DFT results

Task: estimate the r2SCAN meta-GGA result for Zn3CdMg3O7 (R3m, rhombohedral).
Answer: volume 12.4 Å3/atom

Task: estimate the HISS result for NaIrS2 (P-3m1).
Answer: volume 17.8 Å3/atom

Task: estimate the r²SCAN0 result for Cs2SeCl2Br4 (I4/mmm, tetragonal).
Answer: volume 33.8 Å3/atom

Task: estimate the HSE06 hybrid DFT result for GaHf2C (R3m, rhombohedral).
Answer: volume 16.4 Å3/atom

Task: estimate the r2SCAN meta-GGA result for Co6TiGe6 (P6/mmm, hexagonal) (uniaxial strain ∥ [0001]: -1.5%).
Answer: volume 12.5 Å3/atom

Q: What does DFT (PBEsol) give for Al3Ni2Ru4Ti2Si (I4mm, tetragonal)?
A: The volume is 13.0 Å3/atom.

Task: estimate the MACE-MPA-0 (machine-learned potential) result for Al4Cu6Rh3Ag3 (Cm, monoclinic).
Answer: volume 14.1 Å3/atom

Task: estimate the SevenNet-l3i5 (machine-learned potential) result for CuDy2O4 (I4/mmm, tetragonal).
Answer: volume 12.6 Å3/atom